{"compound": "oxygen vacancy near the Al2O3/Al0.25Ga0.75N(0001) interface", "system": "0.8 Å into the amorphous Al2O3 from interface 1, the Ga face, (0001), of Al0.25Ga0.75N against Al2O3, at a site bonded to 2 Al + 1 Ga, Fermi level at the VBM of Al0.25Ga0.75N, against O2 molecules", "method": "r²SCAN", "remark": "one site in one model; a lower structure may be missing; not checked against measurements", "formation energy (charge +2) [eV]": 2.31}
{"compound": "GaAlAs2 (space group P-4m2) with 6.25% of the As atoms replaced by C (1.4×10²¹ cm⁻³)", "system": "ordered alloy, periodically repeated neutral dopants, lattice constants fixed at the undoped r2SCAN values, no SOC", "method": "TASK on r²SCAN geometries", "remark": "the same calculation in HSE06 missed its lab check", "optical effective mass (undoped host with as many holes in rigid bands) [m_e]": 0.503, "unscreened plasma energy (undoped host with as many holes in rigid bands) [eV]": 1.94}
{"compound": "alpha-Al2O3", "space_group": "R-3c", "system": "Ni on Al's site, charge -2, spin 1/2, about C1 symmetry, nucleus: O with 3 Al at 1.78 to 1.86 Å and 1 Ni at 1.98 Å, 1.98 Å from the atom with the most spin", "method": "DD-PBE0 on HSE06 geometries", "isotropic ¹⁷O hyperfine coupling a [MHz]": -9.52, "axial ¹⁷O hyperfine coupling b (A∥ = a + 2b) [MHz]": -2.63, "quadrupole coupling eQVzz/h of ¹⁷O [MHz]": 2.15, "net spin on the atom (in its Voronoi cell) [electrons]": 0.006}
{"compound": "Pd_6 cluster adsorbed on Pt(111)", "system": "most stable structure located, not reacted with the substrate", "method": "PBEsol", "remark": "the same calculation in r2SCAN+rVV10 missed its lab check", "binding energy per atom against isolated adatoms (positive if bound) [eV]": 0.34, "energy to detach one atom as an isolated adatom [eV]": 0.54, "energy per atom relative to the bulk metal [eV]": 0.44, "binding energy per atom against free atoms (positive if bound) [eV]": 4.01, "energy to split into adsorbed clusters of 4 and 2 atoms [eV]": 0.84, "energy to split into adsorbed clusters of 3 and 3 atoms [eV]": 0.84}
{"compound": "a-SiOC (9 at.% C, H-free, Si42C10O64 supercell)", "system": "reaction Si-C + CH3OH → Si-OCH3 + H-C of one molecule with one Si-C bond, typical-bond average, N = 3", "method": "rev-vdW-DF2 on r²SCAN+rVV10 geometries", "remark": "the same calculation in r2SCAN+rVV10 missed its lab check on reaction energies; the glass is a bond-switching model", "reaction energy (from the free gas and the empty glass, negative if favourable) [eV]": 0.90}
{"compound": "the aqueous conversion of [TaO(H2SiO4)(OH)3(H2O)]²⁻ (distorted octahedral, singlet, ligand bound by 1 O, protonated at O ×2) to [TaO(H3SiO4)(OH)4]²⁻ (octahedral, singlet, ligand bound by 1 O, protonated at O ×3)", "system": "balanced by liquid water; ligand, in any protonation state: silicate", "method": "ωB97M-V/SMD//B3LYP-D4 with no outer waters", "remark": "not checked against measurements", "standard Gibbs energy change at 25 °C [kJ/mol]": -7.3}
{"compound": "clean anatase TiO2(001) with adsorbed ZrCl4", "system": "molecularly adsorbed at 0.78 per nm²", "method": "rev-vdW-DF2//r²SCAN+rVV10", "remark": "not checked against measurements; the real surface's reconstruction is left out; the surface is metastable, as it has a lower form; a bond of the surface opens", "adsorption energy (negative if bound) [eV]": -3.46}
{"compound": "hydroxylated monoclinic HfO2(-111), with 2.3 terminal OH and 2.3 bridging OH per nm²", "system": "band of the antisymmetric deformation of CH3 bonded to In (4 modes per cell) at the reacting site after the step O-H* + InMe3 → O-InMe2* + CH4, 1.3 nm² cell", "method": "rev-vdW-DF2", "remark": "not checked against measurements; the product may have lower forms", "infrared intensity (per cell, field normal to the surface) [km/mol]": 1.2}
{"compound": "wurtzite gallium mononitride", "system": "F-for-N substitution neighboring a S-for-N substitution, charge +1, atom: S with 4 Ga at 2.26 to 2.38 Å, part of the defect", "method": "r²SCAN", "Bader charge of S (ground state) [e]": -1.01}
{"compound": "interstitial H in amorphous In2O3 (in cells of 150 atoms)", "system": "model 2 (150 atoms/cell)", "method": "DD-PBE0", "remark": "a learned potential made the glass; not checked against measurements", "transition level below conduction band (+1/-1, between each charge's most stable site, counting only the hydride at -1) [eV]": -1.24, "transition level below conduction band (+1/-1, between each charge's most stable site) [eV]": -1.12}
{"compound": "Ga vacancy with added H near the interface of Al2O3 on As-terminated In0.5Ga0.5As(001)", "system": "5.4 Å beneath the top (001) surface of In0.5Ga0.5As, As-terminated, in contact with Al2O3, interface 1", "method": "HISS", "remark": "one site in one model; not checked against measurements", "binding energy (positive if bound) relative to a free H atom (charge -1 before and after) [eV]": 2.92, "binding energy (positive if bound) relative to a free H atom (charge -2 before and after) [eV]": 3.16, "binding energy (positive if bound) relative to a free H atom (Fermi level at the CBM of In0.5Ga0.5As) [eV]": 3.06}
{"compound": "amorphous Ga-Zn oxide (Ga:Zn = 5:1)", "system": "Zn atom (bonded to 4 O at 1.93 to 2.06 Å), defect-free, quenched sample 5", "method": "r²SCAN", "remark": "such values missed their lab check; a learned potential made the glass", "quadrupole coupling C_Q of ⁶⁷Zn [MHz]": 25.1, "field-gradient asymmetry η": 0.53}
{"compound": "short-circuited Mo(110)/Hf0.5Zr0.5O2(001)/Mo(110) capacitor with a polar Pca2_1 film", "system": "8 cation planes thick, ordered alloy, bcc Mo strained to fit the film, abrupt single-domain model, polarization counted from cubic fluorite, with Zr in place of all the outermost cations at its top interface, polarized toward the top interface", "method": "PBEsol on r²SCAN+rVV10 geometries", "remark": "not checked against measurements", "out-of-plane electric field in the film (negative if it opposes the polarization) [MV/cm]": 2.9}
{"compound": "reaction H2* → 2 H* on Si-terminated MnP-type RhSi(011) (axes b < a < c) precovered with 12.6 Si per nm²", "system": "supercell area of 1.58 nm²", "method": "rev-vdW-DF2", "remark": "this method missed its lab check on clean surfaces' barriers; the search may have missed a lower arrangement of the layer", "activation barrier from the adsorbed reactant [eV]": 0.63, "reverse activation barrier from the separately adsorbed products [eV]": 1.26, "energy of the transition state relative to the gas-phase reactant [eV]": 0.56, "energy of the transition state less that on the clean surface, both relative to the gas [eV]": 0.40}
{"compound": "aqueous cleavage of the Si-Si bond of SiH(OSiH3)2-SiH3 (a cluster model of silicon's native oxide) by acid hydrolysis with H3O⁺", "system": "direct mechanism with no adduct intermediate, 3 additional explicit waters, etchant concentration 1 mol/L", "method": "r²SCAN-D4/SMD//B3LYP-D4", "remark": "this method missed its lab check; the change with temperature is unreliable; probably too high, as the hydronium must stay beside the bond", "log10 of the Eyring rate per bond in s⁻¹ (80 °C, 1 mol/L of etchant)": -11.0, "log10 of the Eyring rate per bond in s⁻¹ (160 °C, 1 mol/L of etchant)": -8.5}
{"compound": "molybdenum (Mo)", "space_group": "Im-3m, no. 229", "system": "defect pair of interstitial hydrogen and off-center fluorine substituting for molybdenum, supercell with 108 lattice sites", "method": "PBEsol on rescaled r²SCAN geometries", "remark": "not checked against measurements; may include binding to the vacancy beside F; the interaction reaches far, so further shells and periodic images may matter", "binding energy (of the most stable configuration found, positive if they attract) [eV]": 0.994}
{"compound": "bare In0.5Ga0.5As(110)", "system": "F atom (bonded to As of the surface) of reacted SF6 (split into F3S (with no bond to the surface), F (on In), F (on As) and F (on Ga)), coverage 0.69 per nm²", "method": "r²SCAN ΔSCF on r²SCAN+rVV10 geometries", "remark": "its lab check passed, but had no case like this; the alloy is an ordered stand-in; other products may be lower", "core-level F 1s binding energy (from the vacuum level of the adsorbate-free surface, calibrated to one measured line) [eV]": 689.30}
{"compound": "a-InGaZnO (In:Ga:Zn = 5:1:3)", "system": "Zn atom (bonded to 4 O; 1.76 Å from the defect) at an O vacancy (charge +2; the missing O was bonded to 2 In and 2 Zn; nearest metals Zn at 1.8 Å, Zn at 2.0 Å, In at 2.4 Å, In at 2.4 Å and Ga at 3.1 Å)", "method": "LAK on r²SCAN geometries", "remark": "such values missed their lab check; a learned potential made the glass; includes a lasting rearrangement of the glass", "quadrupole coupling C_Q of ⁶⁷Zn [MHz]": -22.9}
{"compound": "third transition state in the aqueous cleavage of the Si-O bond of SiF3-OSn(OH)3 (a cluster model of a silicate of Sn) by water", "system": "3 further explicit waters, in pure water, associative path; at this point: 2 H transfers", "method": "B3LYP-D4/C-PCM", "Si-O distance (bond to the leaving group) [Å]": 1.667, "magnitude of the imaginary frequency [cm-1]": 497}
{"compound": "wurtzite-phase ZnO in which selenium occupies 2.08% of the anion positions", "system": "homogeneous ferroelectric switching via the layered hexagonal (h-BN-like) state, Zn48O47Se supercell, zero external stress", "method": "HSE06 on r²SCAN+rVV10 geometries", "remark": "not checked against measurements", "switching barrier [meV per formula unit]": 141.4}
{"compound": "SiH3N(CH3)2* → SiH2N(CH3)2* + H* step on IrSi(011) with Si termination, axes b < a < c, and 19.1 Ir per nm² preadsorbed", "system": "supercell area of 1.57 nm²", "method": "RPBE//rev-vdW-DF2", "remark": "the saddle is mainly another motion than the bond's breaking", "energy of the transition state relative to the gas-phase reactant [eV]": -0.41}
{"compound": "interstitial Ru in amorphous As2Se3", "system": "lowest-energy site per supercell, averaged over supercells", "method": "PBEsol on r²SCAN geometries", "remark": "not checked against measurements; a learned potential made the glass; the guest binds to a flaw of the glass in some cells; this method may prefer other sites; charge or spin leaves the guest in some cells", "transition level above valence band (0/-1) [eV]": 0.71}
{"compound": "In vacancy near the In-terminated InAs(001)/HfO2 interface", "system": "3.5 Å into the InAs from interface 2, the lower cation-terminated (001) face of InAs against HfO2, at a site bonded to 4 As", "method": "HSE06", "remark": "one site in one model; the defect moves or rebonds away from this site", "net spin moment (charge state +1) [μB]": 0.00, "shortest distance across the vacancy, As-As (charge state +1) [Å]": 2.49}
{"compound": "molybdenum substituting for copper at the (211) twin boundary in θ-CuAl2", "system": "one solute per 0.74 nm² of boundary area", "method": "r²SCAN", "remark": "not checked against measurements", "segregation energy from a substitutional site in bulk CuAl2 (negative if bound) (most stable site) [eV]": -0.79}